{"compound": "CuAu-ordered Ga0.5Al0.5As", "system": "Te(As) center, an ordered alloy", "method": "r²SCAN", "Q_Bader(Te), q = +1 [e]": -1.04}